Calculated properties

r²SCAN gives MgFe2Pd8 [#12] an average volume per atom of 15 Å3/atom.
r2SCAN+U predicts that NiGeO3 [R-3] has a G-modulus of 106 GPa, an elastic modulus of 273 GPa, a transverse contraction ratio of 0.29, a calculated density of 6.18 g cm⁻³, a bulk modulus B of 214 GPa and an elastic anisotropy index Aᵁ of 0.23.
r²SCAN gives TaV2Al [#123] a largest spin magnetic moment in an atom-centered sphere of 1.93 Bohr magnetons and a total energy of the lowest non-AM ordering minus that of the lowest AM ordering of -197 meV per magnetic atom.
HSE predicts that Mn3Fe2Sn(PO4)6 [#1] has a magnitude of the largest Fe magnetic moment within atomic spheres of 3.50 Bohr magnetons and a magnitude of the largest Mn magnetic moment within atomic spheres of 3.29 Bohr magnetons.
r²SCAN predicts that La6MgIn5 [#65] has a 44 component of the elastic stiffness tensor in Voigt notation of 39.2 GPa, a 55 component of the elastic stiffness tensor in Voigt notation of 41.0 GPa and a 66 component of the elastic stiffness tensor in Voigt notation of 10.9 GPa.
r²SCAN predicts that ZrTa2Ir9 [P4/mmm] has an E_form of -0.8 eV atom⁻¹.
r²SCAN gives LaY2Cu2Ga2 [R-3m] a CIELAB lightness L* of 77, a CIELAB a* of 2, a CIELAB b* (+ yellow, − blue) of 7 and a chroma C* of 8.
r²SCAN predicts that Sc2Cu3Zn [#194] has a scandium 3d density of states at the Fermi energy per eV per scandium atom of 1.07, a copper 3d density of states at the Fermi energy per eV per copper atom of 0.11 and a zinc 3d density of states at the Fermi energy per eV per zinc atom of 0.013.
r²SCAN predicts that Sr2Au3In2 [Cmcm] has an E_form of -0.7 eV atom⁻¹.
r2SCAN+U+rVV10 predicts that Na2Fe2Cl7 [#4] has an E_form of -1.4 eV atom⁻¹.
r²SCAN predicts that Pt3Bi2Te2 [#12] has a CIELAB lightness L* of 82, a CIELAB a* of 1, a CIELAB b* (+ yellow, − blue) of 3 and a chroma C* of 4.
r2SCAN shifted to the HSE06 gap predicts that AcAgF4 [#123] has a refractive index n (λ → ∞) of 1.58, an electronic part of the relative permittivity (ε_el) of 2.49, a 589 nm refractive index of 1.59, a long-wavelength birefringence of 0.009, a birefringence (λ = 589 nm) of 0.009 and an Abbe's number of 77.
r²SCAN predicts that MnPd4In [#12] has a largest spin magnetic moment in an atom-centered sphere of 4.16 Bohr magnetons.
r2SCAN+rVV10 shifted to the HSE06 gap predicts that K3I2Br [#164] has a refractive index n (λ → ∞) of 1.69, an electronic part of the relative permittivity (ε_el) of 2.87, a 589 nm refractive index of 1.73, a long-wavelength birefringence of 0.002, a birefringence (λ = 589 nm) of 0.003 and an Abbe's number of 30.
r²SCAN gives Ba2NiZn6 [P-3m1] an unscreened Drude plasma frequency ħω_p of 4.03 eV, a lowest of the three principal unscreened plasma energies of 3.58 eV, a lowest volume plasmon energy E_p of 10.09 eV, a −ε_1/ε_2 at 633 nm of 0.53, a solar energy absorption of an opaque layer of 36 % and a visible light transmittance of a 10 nm film of 35 %.
r²SCAN predicts that W2Si [#70] has an abs. cross section per particle volume (small sphere in water, 400–700 nm) of 13 μm²/μm³ and an abs. cross section per particle volume (small sphere in water, 700–1350 nm) of 4.2 μm²/μm³.